First-principles data

With r2SCAN, we obtain for Rh₃Nb₂V [P4/mmm, No. 123] (using the TaNb₂Rh₃ cell parameters) a min. optical phonon freq. at Γ (imag. as negative) of 69.78 cm^-1.

With PET-OMat-S (machine-learned potential), we obtain for AlCo₃Ti₂ [P4/mmm, No. 123] a min. optical phonon freq. at Γ (imag. as negative) of 125.7 cm^-1.

Calculations on Ag7Cu [Fm-3m] with MACE-MPA-0 (machine-learned potential) yield a min. optical phonon freq. at Γ (imag. as negative) of 49.43 cm^-1.

With PBEsol, we obtain for SnAg₂MgSe₄ [I-42m, No. 121] a min. optical phonon freq. at Γ (imag. as negative) of 30.15 cm^-1.

Calculations on ordered Na₀.₅Li₀.₅BeAs [P-3m1, No. 164] with AM05 yield a min. optical phonon freq. at Γ (imag. as negative) of 74.85 cm^-1, a relative permittivity εr (electronic contribution, averaged over directions) of 9.629 and a long-wavelength index of refraction (isotropic average) of 3.103.

With PBEsol, we obtain for wurtzite beryllium oxide [P6₃mc, No. 186] (P = 4 GPa) a min. optical phonon freq. at Γ (imag. as negative) of 324.1 cm^-1, a mean κ_lat (T = 300 K) of 405.6 W/mK, a lattice thermal conductivity perpendicular to the c axis at 300 K of 406.1 W/mK, a c-axis κ_lat at 300 K of 404.5 W/mK and an average κL at 300 K (isotopically pure) of 414.1 W/mK. In the lab, BeO (P63mc) at ambient pressure shows a thermal conductivity of 250 W/(m K) (substrate) and a thermal conductivity of 2.1 W/(cm K) (density 2.8 g/cm3). In the lab, BeO (bromellite, P63mc) at ambient pressure shows a thermal conductivity of 370 W/(m K) (in the basal plane).

With HSE06, we obtain for InGaAl2N3Sb [Pm] a min. optical phonon freq. at Γ (imag. as negative) of -25.63 cm^-1.

Calculations on Mg₃Cd₃S₂Se₄ [P3m1, No. 156] with PET-OMat-S (machine-learned potential) yield a min. optical phonon freq. at Γ (imag. as negative) of 24.79 cm^-1.